Calculated properties

Formula	Space group	Method	Result
WS2, doped with 10^20.27 cm⁻³ Nb, grown at 1100 °C with anion share 0.8	-	VASP (PBEsol with hybrid band edges)	log₁₀ of the valence-band hole concentration in cm⁻³ 19.41; supersaturation expressed as a chemical potential difference -0.307 eV
As2 Cs3 Lu1	Ibam	r²SCAN	calculated energy gap 0.9 eV
NaYCdF6	Imm2	HSE06	calculated Eg (direct) 7.09 eV
Cu1 Li1 O6 Ta2	R3	r²SCAN	ΔEf -2.6 eV per atom
Li1 Na1 S2 Zn1	P3m1	r²SCAN	volume 18 Å^3/atom
C1 Na4 O4	P-1	HSE06	calculated Eg (direct) 4.97 eV
tin disulfide (0001) surface	P6_3/mmc	r2SCAN+rVV10	surface energy 0.1 J/m2
Ag1 Cu4 Tm1	F-43m	r²SCAN	volume 14 Å^3/atom